| Formula | Symmetry | Functional | Result |
|---|---|---|---|
| MgTa2O3N2 | C2/m | r2SCAN with independent particles and HSE06's gap, where absorption reaches 1 per μm | photon energy at which absorption reaches 1 per μm 2.88 eV |
| orthorhombic Lu2NiSn6 | Cmmm | r2SCAN+rVV10 | share of sunlight that a flat surface absorbs 35 %; plasmonic quality −ε1/ε2 at 633 nm 0.18; reflectance at 633 nm 62 %; transmittance of daylight through a film 10 nm thick 17 %; contrast of the reflectance between polarisations at 633 nm 6 points; mean ε2 of the transitions between bands from 800 to 2500 nm 46.5 |